Within rev-vdW-DF2, Hg₂InRbTe₄(010) surface in I222 (13.2 Å thick film) is found to have an electron affinity of 3.92 eV.